First-principles data

formula, symmetry, system, functional, remark, result
alpha-Al₂O₃, R3̄c, "Y_Al-Oᵢ complex, charge +2, spin 1, about C1 symmetry, nucleus: O with 1 O at 1.38 Å and 3 Al at 1.88 to 2.04 Å, 5.26 Å from the atom with the most spin", r²SCAN on HSE06 geometries, in a test radical the isotropic part was over 25% off the all-electron value, a_iso(¹⁷O) -4.62 MHz; A_dip(¹⁷O) (A∥ = A_iso + 2A_dip) -6.63 MHz
clean (101̄0)-oriented GaN surface, -, "F atom (bonded to W; F-W 1.84 Å; one of 2 alike) of intact adsorbed WF6, θ = 1.01 nm⁻²", PBEsol ΔSCF on r²SCAN+rVV10 geometries, "not checked against measurements; partly dissociated, with a bond stretched by over 18%; less sure, as electrons probably drifted into a level that the hole pulls down", chemical shift ΔEb of the fluorine 1s binding energy relative to fluorine bonded to tungsten in WF₆ vapour -3.09 eV